Computed values

InGaZnO₄ (amorphous), O atom (bonded to 2 Ga and 1 Zn; 3.00 Å from the defect) at interstitial H (charge -1; as H on metal; nearest metals Ga at 1.7 Å, Zn at 1.7 Å, Zn at 2.8 Å, Ga at 3.1 Å and Zn at 3.2 Å) by HSE06 on r²SCAN geometries (remark: such values missed their lab check; a learned potential made the glass; usually not the lowest form at this charge; the sign means little, as η is near 1) => quadrupole coupling C_Q of ¹⁷O -2.92 MHz